Simulation summary

corundum (aluminum oxide), niobium substitutional on aluminum, charge state +2, free-carrier scattering neglected, defect concentration 1 × 10²⁰ cm⁻³, directionally averaged; HSE06 (partly with r2SCAN force constants) + T-matrix and Boltzmann transport (remark: the same calculation in r2SCAN missed its lab check on dopants that give free carriers; the defect's scattering is probably a little low; may not be converged in the phonon mesh); κL at 200 K 43.6 W m⁻¹ K⁻¹; κL at 400 K 20.3 W m⁻¹ K⁻¹; κL at 600 K 14.0 W m⁻¹ K⁻¹
zinc-blende indium(III) phosphide, tantalum substitutional on indium, defects of charge +2 at 1 × 10²⁰ cm⁻³, no scattering by free electrons or holes; PBEsol (partly with r2SCAN force constants) + T-matrix and Boltzmann transport (remark: the same calculation in r2SCAN missed its lab check on dopants that give free carriers; the defect's scattering is probably a little low; from a small supercell, whose images affect the defect strongly); κL at 200 K 27.1 W m⁻¹ K⁻¹; κL at 400 K 15.6 W m⁻¹ K⁻¹; κL at 600 K 10.9 W m⁻¹ K⁻¹
3C-SiC in F-43m, La on Si's site, neutral, 1 unpaired electron, 1e20 defects/cm³; PBEsol (partly with r2SCAN force constants) + T-matrix and Boltzmann transport (remark: the same calculation in r2SCAN missed its lab check; leaves out scattering by the defect's spin or reorientation; may not be converged in the phonon mesh; from a small supercell, whose images affect the defect strongly; sensitive to a small gap between the defect's levels); κL at 200 K 131 W m⁻¹ K⁻¹; κL at 400 K 105 W m⁻¹ K⁻¹; κL at 600 K 82.5 W m⁻¹ K⁻¹
ZnInGaO4 in R3m, F on O's site, ordered model, (1 Ga + 3 Zn)-coordinated O site, charge +1, no free-carrier scattering, 1e20 defects/cm³, averaged over directions; PBEsol (partly with r2SCAN force constants) + T-matrix and Boltzmann transport (remark: the same calculation in r2SCAN missed its lab check on dopants that give free carriers; the defect's scattering is probably a little low; the real, disordered material conducts heat much less well); κL at 200 K 33.0 W m⁻¹ K⁻¹; κL at 400 K 14.5 W m⁻¹ K⁻¹; κL at 600 K 9.31 W m⁻¹ K⁻¹